First-principles data

spinel ZnTi2O4, biaxial ε_∥ = -2%, (111) plane by GFN1-xTB (tight binding) => density of states N(E) averaged over approximately E_F ± 0.4 eV 1.237 states/eV per atom, strain energy per atom 3.678 meV/atom, avg. in-plane stress (+ = tension) -3.312 GPa
Hf4PtGa intermetallic [I422, No. 97] by rSCAN => density of states N(E) averaged over approximately E_F ± 0.2 eV 0.945 states/eV per atom
Ti3NbCo4 intermetallic [R-3m, No. 166] by PET-OMat-S (machine-learned potential) => G_Hill 37.88 GPa, VRH-averaged elastic modulus E 105.7 GPa, elastic stiffness coefficient c11 236.8 GPa, elastic stiffness coefficient c12 138.0 GPa, elastic stiffness coefficient c13 139.4 GPa, elastic stiffness coefficient c33 210.8 GPa
BaZnO2 (barium zinc oxide) [P4/nmm, No. 129] by HSE06 => calculated direct band gap 4.301 eV, median of the optical transition energies 9.851 eV
HfZrIr2Co2In2 [P-4m2, No. 115], biaxial ε_∥ = -1.6%, (001) plane by PBEsol => avg. in-plane stress (+ = tension) -2.759 GPa
CaCo2Sn2 intermetallic [I4/mmm, No. 139] by MS0 => V/N 19.5 A^3/atom
strontium bismuth tantalum oxide (Sr2BiTaO6) [Amm2, No. 38], fixed Ba2BiTaO6 cell by r2SCAN => mean NN distance 2.105 angstrom, average of the 11 shortest interatomic distances from the Sr site 3.081 angstrom
Al5InP2As4 [P3m1, No. 156], uniaxial strain ε = +2% along [1-100] by r2SCAN => calculated bandgap energy 1.04 eV